First-principles data

Crystal	System	Method	Remark	Result
gaseous Se(NH2)2	name: diamidoselenium	PBE0-D3(BJ)//ωB97X-D3(BJ)	not checked against measurements; the ion is at best metastable	vertical detachment energy (VDE) of the anion 1.41 eV
gaseous Ta(OMe)	name: methoxotantalum	CCSD(T)//ωB97X-D3(BJ)	not checked against measurements	vertical detachment energy (VDE) of the anion 0.44 eV
gaseous NF2Cl	name: chlorodifluoroamine	ωB97M-V//ωB97X-D3(BJ)	not checked against measurements; spin-contaminated	vertical electron detachment energy of the weakly bound anionic fragment complex 3.68 eV
gaseous W(PF3)	name: (trifluorophosphine)tungsten	B2GP-PLYP-D3(BJ)//ωB97X-D3(BJ)	not checked against measurements; a ground state's spin is unsure; spin-contaminated; lacks the spin-orbit correction	vertical detachment energy (VDE) of the anion 2.17 eV
gaseous ClF3	name: chlorine trifluoride	ωB97M-V//ωB97X-D3(BJ)	not checked against measurements; spin-contaminated	vertical detachment energy (VDE) of the anion 5.46 eV
gaseous 2-C4F8	name: (E)-octafluoro-2-butene	ωB97M-V//ωB97X-D3(BJ)	not checked against measurements; the ion is twisted about the double bond	vertical detachment energy (VDE) of the anion 2.54 eV
gaseous Co(CO)2(NO)(N2)	name: dicarbonyl(dinitrogen)(nitrosyl)cobalt	r2SCAN-D4//ωB97X-D3(BJ)	not checked against measurements; an electronic state is unsure	vertical electron detachment energy of the weakly bound anionic fragment complex 2.29 eV
gaseous FeH(CO)3	name: tricarbonylhydridoiron	B2GP-PLYP-D3(BJ)//ωB97X-D3(BJ)	not checked against measurements; a ground state's spin is unsure; spin-contaminated	vertical detachment energy (VDE) of the anion 2.48 eV
gaseous Ru(CO)(PF3)	name: carbonyl(trifluorophosphine)ruthenium	PBE0-D3(BJ)//ωB97X-D3(BJ)	not checked against measurements	vertical detachment energy (VDE) of the anion 2.34 eV
gaseous IrO	name: iridium monoxide	ωB97M-V//ωB97X-D3(BJ)	not checked against measurements; includes a large, rough spin-orbit shift	vertical detachment energy (VDE) of the anion 1.90 eV
gaseous Ru(dmae)2	name: bis(2-dimethylaminoethoxo)ruthenium	ωB97M-V//ωB97X-D3(BJ)	not checked against measurements	vertical detachment energy (VDE) of the anion 0.25 eV
gaseous RhCp(NMe3)	name: (cyclopentadienyl)(trimethylamine)rhodium	B2GP-PLYP-D3(BJ)//ωB97X-D3(BJ)	not checked against measurements; a ground state's spin is unsure; spin-contaminated; an electronic state is unsure; the ion is at best metastable	vertical detachment energy (VDE) of the anion 0.04 eV
gaseous ZrBr	name: zirconium monobromide	CCSD(T)//ωB97X-D3(BJ)	not checked against measurements	vertical detachment energy (VDE) of the anion 1.38 eV
gaseous ReS	name: rhenium monosulfide	r2SCAN-D4//ωB97X-D3(BJ)	not checked against measurements; includes a large, rough spin-orbit shift	vertical detachment energy (VDE) of the anion 1.81 eV
gaseous GeMe2I2	name: diiododimethylgermane	r2SCAN-D4//ωB97X-D3(BJ)	not checked against measurements; probably a little low, as the bonds to iodine come out too short	vertical detachment energy (VDE) of the anion 2.51 eV
gaseous Ti(NEtMe)	name: (ethylmethylamido)titanium	CCSD(T)//ωB97X-D3(BJ)	not checked against measurements	vertical detachment energy (VDE) of the anion 0.90 eV
gaseous CF3OCH3	name: methyl trifluoromethyl ether	ωB97M-V//ωB97X-D3(BJ)	not checked against measurements; spin-contaminated	vertical electron detachment energy of the weakly bound anionic fragment complex 5.41 eV
gaseous Ir(CO)(NO)	name: carbonyl(nitrosyl)iridium	ωB97M-V//ωB97X-D3(BJ)	not checked against measurements; spin-contaminated	vertical detachment energy (VDE) of the anion 1.90 eV
gaseous RuMeF3	name: trifluoro(methyl)ruthenium	B2GP-PLYP-D3(BJ)//ωB97X-D3(BJ)	not checked against measurements	vertical detachment energy (VDE) of the anion 3.91 eV
gaseous BH3(thf)	name: trihydrido(tetrahydrofuran)boron	CCSD(T)//ωB97X-D3(BJ)	not checked against measurements; the ion is at best metastable	vertical electron detachment energy of the weakly bound anionic fragment complex 0.28 eV
gaseous B(SiH3)	name: (silyl)boron	B2GP-PLYP-D3(BJ)//ωB97X-D3(BJ)	not checked against measurements	vertical detachment energy (VDE) of the anion 1.08 eV
gaseous ZrEtCl	name: chloro(ethyl)zirconium	B2GP-PLYP-D3(BJ)//ωB97X-D3(BJ)	not checked against measurements; spin-contaminated	vertical detachment energy (VDE) of the anion 0.87 eV
gaseous Ir(CO)3(NO)	name: tricarbonyl(nitrosyl)iridium	ωB97M-V//ωB97X-D3(BJ)	not checked against measurements; spin-contaminated	vertical detachment energy (VDE) of the anion 2.48 eV
gaseous GaH3(NMe3)	name: trihydrido(trimethylamine)gallium	CCSD(T)//ωB97X-D3(BJ)	not checked against measurements; the ion is at best metastable	vertical electron detachment energy of the weakly bound anionic fragment complex 1.03 eV